{"formula": "wurtzite GaN", "sg": "P6_3mc, no. 186", "case": "W at the Ga position (W_Ga), charge +2, spin 1/2, about Cs symmetry, nucleus: Ga with 4 N at 1.93 to 2.03 Å, 3.28 Å from the atom with the most spin", "xc": "DFT-HSE06", "remark": "the isotropic part lacks core polarization", "isotropic hf interaction constant a of ⁶⁹Ga [MHz]": 101, "axial hyperfine coupling constant b of ⁶⁹Ga (with A∥ = a + 2b) [MHz]": 6.99}